First-principles data

Q: What does PET-OMat-S (machine-learned potential) give for Cd$_2$SnGeAs$_4$ (C2, No. 5)?
A: The cell volume per atom is 28 A^3/atom.

Task: estimate the PBEsol result for In$_4$Al$_2$P$_3$Sb$_2$As (Cm, No. 8).
Answer: cell volume per atom 27 A^3/atom

Task: estimate the PBE result for YSc2Ga3N6 (C2/m).
Answer: cell volume per atom 12 A^3/atom

Q: What does BLYP give for In3GaYN5 (R3m)?
A: The computed band gap E$_g$ is 0.3 eV.

Task: estimate the r²SCAN result for HfTi7Si8 (Cm).
Answer: formation enthalpy -0.8 eV/atom

Task: estimate the LDA result for Cd$_3$S$_2$Se (P$\bar{3}$m1, No. 164).
Answer: cell volume per atom 20 A^3/atom

Q: What does PBE give for Cd3SeTe2 (Imm2)?
A: The density is 5.467 g cm⁻³, the average nearest-neighbor distance ⟨d$_{NN}$⟩ is 2.750 Å, the lattice parameter a is 4.587 Å, the cell parameter along the b axis is 13.75 Å, the cell parameter along the c axis is 6.465 Å and the mean Cd-site bond distance (CN = 4) is 2.807 Å.

Task: estimate the WC result for HfSiC2 (R3m) (+2.25% biaxial strain in the (0001) plane, other dimensions held).
Answer: computed band gap E$_g$ 1.2 eV